First-principles data

Ir(111) surface carrying 11.8 adsorbed bromine atoms per nm², with no termination before adsorption, A = 0.76 nm² per surface cell by r2SCAN+rVV10 (remark: a rebuilt layer, which a real surface needn't reach) → mean net atomic charge (Bader) before modification, surface Ir that gains 1 added Br neighbours -0.07 e, mean net atomic charge (Bader) after modification, surface Ir with 1 added Br neighbours 0.09 e, d_bb(Ir–Ir), mean over intact back bonds, before modification, surface Ir bonded to 1 added Br 2.698 angstrom, mean d(Ir–Ir) of intact back bonds, post-modification, surface Ir with 1 added Br 2.694 angstrom
CCCCC(ads) → CCCC(ads) + C(ads) on Ru(0001) by harmonic transition-state theory on optB88-vdW//rev-vdW-DF2 (remark: the same calculation in rev-vdW-DF2 missed its lab check on barriers) → log10(k_f/s⁻¹) at 200 °C 2.0, log10(k_f/s⁻¹) at 300 °C 3.9, log10(k_f/s⁻¹) at 400 °C 5.2, common logarithm of the rate constant of the back reaction in s⁻¹ per site, at 300 °C and unit coverages 2.0
Bi solute at the Σ5(210)[001] STGB in fcc Al, A = 0.89 nm² per solute by DFT-r2SCAN (remark: not checked against measurements) → surface binding energy of the solute relative to a substitutional site in bulk Al, negative for binding, at the most stable site on either fracture surface -2.73 eV
gaseous C3F3, name: trifluoropropargyl radical by ωB97X-D3(BJ) → energy of zero-point vibrations 0.588 eV, lowest harmonic frequency 108 cm^-1, maximum harmonic wavenumber ν̃_max 2030 cm^-1
an O dangling bond (backed by two Hf) with F in place of the O near the interface of amorphous HfO2 on monolayer WSe2, 1.1 Å into the amorphous HfO2 from interface 1 by HISS (remark: one site in one model; not checked against measurements) → passivation reaction energy (negative if exothermic) exchanging atoms with F2 molecules and O2 molecules (Fermi level at mid-gap of monolayer WSe2) -1.52 eV
substrate-free HfO2 film 3 cation layers thick, cut parallel to the (-111) plane of the monoclinic P21/c crystal, bare surfaces by r2SCAN+rVV10 (remark: not checked against measurements) → effective coordination number in cation layer 1 from the surface, averaged over both faces 5.8, effective coordination number in cation layer 2 from the surface, averaged over both faces 6.8
amorphous SiO2 with 4.1 Si-CH3 per nm², recoil ejection of H from the surface, outermost H coordinated to 1 C of the surface, kicked straight out along the normal, lateral cell area 1.45 nm², 0 K by r2SCAN molecular dynamics (remark: not checked against measurements; a learned potential made the glass) → outward E_kin of H after escape (estimate for 5.086 eV recoil) 0.05 eV, outward E_kin of H after escape (estimate for 5.366 eV recoil) 0.27 eV, outward E_kin of H after escape (estimate for 7.03 eV recoil) 1.97 eV
clean C54-TiSi2(001), reaction Hf(NMe2)4 → C8H23HfN4* + H* (by C-H scission; Hf(NMe2)4 = tetrakis(dimethylamido)hafnium) at a full inhibitor layer of 3-hexyne (bound by hexyne → C6H9* + H*; 2.6 per nm²), slab cell with a surface area of 1.57 nm² by rev-vdW-DF2//r2SCAN+rVV10 (remark: not checked against measurements; the slab has a lower form) → ΔE‡ relative to the separated reactants 1.08 eV, activation barrier relative to the adsorbed state 1.62 eV, shift of the transition-state energy by the inhibitor, inhibited less uninhibited surface, each at its best site 3.33 eV